DFT results

Task: estimate the r²SCAN+rVV10 result for KPt₃Si [Pm3̄m, #221].
Answer: E_form -0.02 eV per atom